Simulation summary

Within r²SCAN, Co₂GeLaN (Cmcm) is found to have a ΔE for the lowest-energy site swap of two unlike atoms of 1.66 eV.

The (11-1) surface of Zn4O(AsO4)2 (P21/c) was studied in r²SCAN, where its ionization potential equals 7.60 eV.

Within HSEsol, Al₃₁Ge₁₆Te₁₆Tl (P2) is found to have a theoretical Eg (with SOC) of 1.37 eV, a density of 4.17 g/cc and a ΔE vs. competing phases of 11 meV atom⁻¹.

Within HSE, O₅STe (P1̄) is found to have a theoretical minimum direct band gap of 4.91 eV and a theoretical Eg (with SOC) of 4.59 eV.